| formula | symmetry | case | method | result |
|---|---|---|---|---|
| Bi2O2Te | I4/mmm, tetragonal | (100) plane strained biaxially by +0.8% | DFT-PBEsol | cell volume per atom 20.1 A^3/atom |
| TaBiO4 | Cmcm, orthorhombic | - | DFT (r2SCAN) | median photon energy of the optical transitions 7.646 eV |